NiSi (space group Pnma), (101) surface, outer planes as cut: Si/Si/Si/Ni at depths of 0.0/0.7/1.4/1.5 Å, axes: 5.2 × 3.4 × 5.6 Å | optB88-vdW//rev-vdW-DF2 (remark: not checked against measurements) | surface energy (at mid-range chemical potentials): 2.08 J/m²
free-standing wurtzite (P6_3mc) GaN(11-20) slab with 5 cation layers, unpassivated | PBEsol on r2SCAN+rVV10 geometries (remark: not checked against measurements) | surface energy (mean of both faces): 1.87 J/m² | energy referenced to the bulk hexagonal wurtzite (P63mc) crystal: 668.7 meV per cation | magnitude of the vacuum potential step across the slab: 0.00 eV
Pca2_1 Hf₀.₅Zr₀.₅O₂ (110) slab in vacuum (3 cation layers), Ps along c, interleaved Hf and Zr atomic layers, nothing adsorbed | r2SCAN+rVV10 (remark: not checked against measurements; it may have no barrier to the lower form; only metastable) | surface energy (mean of both faces): 2.17 J/m² | energy above the bulk monoclinic (P21/c) polymorph: 1697.9 meV per cation | excess energy over the most stable geometry identified for the same slab: 224 meV per cation | magnitude of the vacuum potential step across the slab: 0.04 eV
RhSi (space group Pnma, No. 62), (201) face, outer planes as cut: RhSi/RhSi/Rh/Si at depths of 0.0/1.0/1.3/1.6 Å, axes: 5.6 × 3.1 × 6.4 Å | r2SCAN+rVV10//rev-vdW-DF2 (remark: not checked against measurements) | surface energy: 2.70 J/m²
anatase TiO₂ (100) (bulk I41/amd, free-standing slab, 8 cation layers), 2×1 in-plane cell, uptake of 7 H₂O per face per 72 Å² | one-shot HSE06 on r2SCAN+rVV10 orbitals and geometries (remark: the same calculation in r2SCAN+rVV10 missed its lab check) | surface energy (mean of both faces, relative to the crystal and free H2O at 0 K): -0.44 J/m² | E_ads per H₂O on the clean slab (negative if exothermic): -0.725 eV
a free-standing (110) film of 8 cation layers cut from monoclinic (P21/c) HfO2, with 1 H2O taken up on each face per 38 Å² cell | LDA on r2SCAN+rVV10 geometries (remark: the same calculation in r2SCAN+rVV10 missed its lab check) | surface energy (mean of both faces, relative to the crystal and free H2O at 0 K): 0.76 J/m² | E_ads per H₂O on the clean slab (negative if exothermic): -2.268 eV
a free-standing (100) film of 8 cation layers cut from rock salt (Fm-3m) MgO, 2×2 cell, with 1 NH3 taken up on each face per 35 Å² cell | LDA on r2SCAN+rVV10 geometries (remark: not checked against measurements) | surface energy (mean of both faces, relative to the crystal and free NH3 at 0 K): 0.88 J/m² | energy relative to the bulk rock salt (Fm-3m) phase and free NH3 at 0 K: 119.8 meV per cation | E_ads per NH₃ on the clean slab (negative if exothermic): -0.694 eV
a free-standing (011) film of 8 cation layers cut from monoclinic (P21/c) ZrO2, with 1 × (3 O replaced by 2 N) on each face per 38 Å² cell | r2SCAN on r2SCAN+rVV10 geometries (remark: not checked against measurements) | surface energy (mean of both faces, relative to the crystal and free NH3 and H2O at 0 K): 3.69 J/m² | ΔE vs. bulk m-phase (P21/c) and free NH₃ and H₂O at 0 K: 1091.0 meV per cation | E_sub per 2 N replacing 3 O (bare film reference, NH₃ source, H₂O by-product, negative if favorable): 4.966 eV | magnitude of the vacuum potential step across the slab: 0.00 eV
freestanding Ga₂O₃ membrane with (010) faces and 7 cation layers, taken from the β polymorph (C2/m), indexed with a = 12.2 Å, b = 3.0 Å, c = 5.8 Å, no adsorbates | r2SCAN on r2SCAN+rVV10 geometries (remark: not checked against measurements; it may have no barrier to the lower form; only metastable) | surface energy (mean of both faces): 1.71 J/m² | energy relative to the bulk β (C2/m) phase: 526.4 meV per cation | magnitude of the vacuum potential step across the slab: 0.20 eV
TiSi (space group Pnma), (210) surface, outer planes as cut: Ti2/Si2/Si2/Ti2 at depths of 0.0/0.1/1.8/1.9 Å, axes: 6.5 × 3.6 × 5.0 Å | RPBE//rev-vdW-DF2 (remark: not checked against measurements) | surface energy: 2.28 J/m²
CoSi (space group P2₁3, No. 198), (301) face, outer planes as cut: Si/Si/Co/Co at depths of 0.0/0.1/0.4/0.6 Å | RPBE//rev-vdW-DF2 (remark: not checked against measurements) | surface energy: 2.14 J/m²
Cu (space group Fm-3m, No. 225), (11 9 -1) surface plane, unreconstructed (110) vicinal | DFT-PBEsol (remark: not checked against measurements) | surface energy: 1.94 J/m²
CuAl (space group C2/m), (110) surface, outer planes as cut: Cu/Al/Al/Al at depths of 0.0/0.5/0.9/1.4 Å, axes: 12.1 × 4.1 × 6.9 Å | optB88-vdW//rev-vdW-DF2 (remark: not checked against measurements) | surface energy (at mid-range chemical potentials): 1.57 J/m²
Rh₂Si (space group Pnma, No. 62), (101) face, outer planes as cut: Rh/Si/Rh/Rh at depths of 0.0/0.4/0.6/0.8 Å, axes: 5.5 × 3.9 × 7.4 Å | rev-vdW-DF2 (remark: not checked against measurements) | surface energy: 2.50 J/m²
free-standing (110) film of 5 cation layers cut from zinc blende (F-43m) ZnO, indexed with a = 4.5 Å, b = 4.5 Å, c = 4.5 Å, no adsorbates | LDA on r2SCAN+rVV10 geometries (remark: not checked against measurements) | surface energy (mean of both faces): 1.20 J/m² | energy referenced to the bulk hexagonal wurtzite (P63mc) crystal: 452.5 meV per cation | energy of the crystal that it was cut from relative to the bulk wurtzite (P63mc) phase: 13.2 meV per cation | magnitude of the vacuum potential step across the slab: 0.00 eV
VSi₂ (space group P6₂22, No. 180), (10-13) face, outer planes as cut: V2/Si/Si2/V at depths of 0.0/0.3/0.6/0.9 Å | RPBE//rev-vdW-DF2 (remark: not checked against measurements) | surface energy (at mid-range chemical potentials): 2.47 J/m²
free-standing (100) film of 6 cation layers cut from body-centred tetragonal (P42/mnm) AlN, indexed with a = 5.3 Å, b = 5.3 Å, c = 3.1 Å, no adsorbates | r2SCAN on r2SCAN+rVV10 geometries (remark: not checked against measurements) | surface energy (mean of both faces): 1.76 J/m² | energy referenced to the bulk hexagonal wurtzite (P63mc) crystal: 362.6 meV per cation | energy of the crystal that it was cut from relative to the bulk wurtzite (P63mc) phase: 63.7 meV per cation | magnitude of the vacuum potential step across the slab: 0.00 eV
a free-standing (01-11) film of 6 cation layers cut from hexagonal (P-3m1) La2O3, indexed on a 3.9 × 3.9 × 6.1 Å cell, in-plane lattice relaxed, with areas as cut, bare | LDA on r2SCAN+rVV10 geometries (remark: not checked against measurements) | surface energy (mean of both faces): 0.79 J/m² | energy relative to the bulk hexagonal (P-3m1) phase: 225.2 meV per cation | magnitude of the vacuum potential step across the slab: 0.00 eV
VAl3 (space group I4/mmm), (211) surface, outer planes as cut: Al/Al/V/Al at depths of 0.0/0.4/0.8/1.2 Å, axes: 3.8 × 3.8 × 8.3 Å | r2SCAN+rVV10//rev-vdW-DF2 (remark: not checked against measurements) | surface energy (at mid-range chemical potentials): 2.35 J/m²
unsupported ultrathin film of alpha-phase Al₂O₃ (corundum, R-3c) consisting of 6 cation layers parallel to (10-10), indexed with a = 4.8 Å, b = 4.8 Å, c = 13.0 Å, no adsorbates | r2SCAN on r2SCAN+rVV10 geometries (remark: not checked against measurements) | surface energy (mean of both faces): 2.39 J/m² | energy relative to the bulk α (corundum, R-3c) phase: 764.9 meV per cation | magnitude of the vacuum potential step across the slab: 0.00 eV
NbAl₃ (space group I4/mmm, No. 139), (112) face, axes: 3.8 × 3.8 × 8.6 Å | optB88-vdW//rev-vdW-DF2 (remark: not checked against measurements) | surface energy: 1.73 J/m²
Mo3Si (space group Pm-3n), (210) surface, outer planes as cut: Si/Mo/Mo4Si/Mo at depths of 0.0/0.5/1.1/1.6 Å | optB88-vdW//rev-vdW-DF2 (remark: not checked against measurements) | surface energy (at mid-range chemical potentials): 2.58 J/m²
free-standing rutile (P42/mnm) GeO₂(100) slab with 5 cation layers, unpassivated | one-shot HSE06 on r2SCAN+rVV10 orbitals and geometries (remark: not checked against measurements) | surface energy (mean of both faces): 1.04 J/m² | total energy referenced to the bulk rutile structure (space group P42/mnm): 329.7 meV per cation
Mo (space group Im-3m, No. 229), (322) face, unreconstructed (211) vicinal | r2SCAN+rVV10 on rescaled PBEsol geometries (remark: not checked against measurements) | surface energy: 3.60 J/m²; vs expt.: Mo (Im-3m): mean surface energy 2.6 J/m²